Calculated properties

At the r2SCAN level, Al2LiB4N (R-3m) shows a total magnetic moment per atom of 0.0 Bohr magnetons per atom.
According to PBEsol, Co3BeSi4 (R-3m) has a total magnetic moment per atom of 0.0 Bohr magnetons per atom.
At the r2SCAN level, LaAsO (I41/amd) shows a total magnetic moment per atom of 0.0 Bohr magnetons per atom.
At the optB86b-vdW level, SnPb2As2 (R-3m) shows a total magnetic moment per atom of 0.0 Bohr magnetons per atom.
At the HSE06 level, In2Si2O5 (Pbcn) shows a total magnetic moment per atom of 0.0 Bohr magnetons per atom.
At the r²SCAN+rVV10 level, ZnRb2GeTe4 (C2/c) shows a total magnetic moment per atom of 0.0 Bohr magnetons per atom.
At the HSE06 level, TaPrO4 (C2/c) (remark: 4f moments left out) shows a total magnetic moment per atom of 0.0 Bohr magnetons per atom.
At the r²SCAN+U level, V2AlFeO8 (P-1) shows a total magnetic moment per atom of 0.0 Bohr magnetons per atom.